Calculated properties

compound & functional & remark & result \\
\hline
P-43m Cu3VS4(100) on P6/mmm Li3N(10-10) & r2SCAN+rVV10 & - & W$_{sep}$ 1.11 J/m2; shortest interfacial contact distance 1.83 Å; dipole-induced potential shift at the interface 2.09 eV \\
AlInN$_2$ (010) [Pmc2$_1$] [wurtzite (10-10)]/CaTe (100) [Fm-3m] stack & r2SCAN+rVV10 & - & W$_{sep}$ 0.851 J/m2; shortest interfacial contact distance 2.38 Å; dipole-induced potential shift at the interface 0.594 eV \\
AuSn (0001) [P6$_3$/mmc]/SrTiO$_3$ (110) [Pm-3m] stack & r2SCAN+rVV10 & this method failed a lab check: work of separation & W$_{sep}$ 0.825 J/m2 \\
ZrO$_2$ (110) [Fm-3m]/RhF$_3$ (10-14) [R-3c] stack & r2SCAN+rVV10 & - & W$_{sep}$ 3.17 J/m2; shortest interfacial contact distance 2.02 Å; dipole-induced potential shift at the interface -2.83 eV \\
ZnSiN$_2$ (100) [Pna2$_1$]/Cu$_2$O (111) [Pn-3m] stack & r2SCAN+rVV10 & - & W$_{sep}$ 2.33 J/m2; shortest interfacial contact distance 1.69 Å; dipole-induced potential shift at the interface 0.298 eV \\
Fm-3m Co2FeAl(110) on Im-3m Mo(110) & r2SCAN+rVV10 & - & W$_{sep}$ 5.05 J/m2; shortest interfacial contact distance 2.51 Å; contact potential difference V$_{CPD}$ 0.192 eV \\
Li (100) [Im-3m]/Na (100) [Im-3m] stack & r2SCAN+rVV10 & - & W$_{sep}$ 0.538 J/m2; shortest interfacial contact distance 2.97 Å; contact potential difference V$_{CPD}$ 0.355 eV \\
SmSI (0001) [R-3m]/InSe (0001) [P-6m2] stack & r2SCAN+rVV10 & - & W$_{sep}$ 0.169 J/m2; shortest interfacial contact distance 3.79 Å; dipole-induced potential shift at the interface -0.0820 eV \\
Fm-3m Ca(110) on Pbcm CaNb2O4(100) & r2SCAN+rVV10 & this method failed a lab check: work of separation & W$_{sep}$ 1.31 J/m2 \\
ThTe (100) [Pm-3m]/LaNi$_2$ (100) [Fd-3m] stack & r2SCAN+rVV10 & - & W$_{sep}$ 3.08 J/m2; shortest interfacial contact distance 2.47 Å; contact potential difference V$_{CPD}$ 0.512 eV \\
TiN (100) [Fm-3m]/Sb$_2$Te$_2$Se (0001) [R-3m] stack & r2SCAN+rVV10 & this method failed a lab check: work of separation & W$_{sep}$ 0.581 J/m2 \\
Pm-3m TbZn(110) on P42/mnm TaO2(100), fit 2 & r2SCAN+rVV10 & - & W$_{sep}$ 2.19 J/m2; shortest interfacial contact distance 2.11 Å; contact potential difference V$_{CPD}$ -0.729 eV \\
Al$_4$CO$_4$ (010) [Cmc2$_1$]/CaGa$_4$O$_7$ (100) [C2/c] stack & r2SCAN+rVV10 & - & W$_{sep}$ 2.08 J/m2; shortest interfacial contact distance 1.85 Å; dipole-induced potential shift at the interface 0.942 eV \\
Fm-3m Al(110) on Fm-3m Co2MnSi(110) & r2SCAN+rVV10 & - & W$_{sep}$ 3.44 J/m2; shortest interfacial contact distance 2.38 Å; contact potential difference V$_{CPD}$ -0.664 eV \\
Ba$_2$CaWO$_6$ (112) [I4/m]/Zn$_2$SnO$_4$ (010) [Imma] [spinel (110)] stack & r2SCAN+rVV10 & - & W$_{sep}$ 1.99 J/m2; shortest interfacial contact distance 2.02 Å; dipole-induced potential shift at the interface -0.647 eV \\
Fm-3m KCl(100) on F-43m AlAs(110) & r2SCAN+rVV10 & - & W$_{sep}$ 0.279 J/m2; shortest interfacial contact distance 2.29 Å; dipole-induced potential shift at the interface -1.82 eV \\